Calculated properties

At the r²SCAN level, the (101) surface of TaAs (I41md) (ending in half a plane of As over Ta) shows a workfunction of 4.69 eV.